Calculated properties

When the etch step (*Si)GeH2Cl + HF(g) → *SiH + GeH2ClF(g) (HF breaking the last Ge-Si back bond) on H-Si(111) surface with each top Si atom singly terminated (1.15 nm² slab model) is calculated with HSE06-D3(BJ)//r2SCAN+rVV10 with a CCSD(T) cluster correction (remark: not checked against measurements), the adsorption energy before reaction (negative if bound) is -0.24 eV, the reaction energy (from the separated reactants to the separated products) is 0.08 eV, the reaction energy (from the separated reactants to the adsorbed products, before desorption) is -0.14 eV and the desorption energy of the gaseous product is 0.22 eV.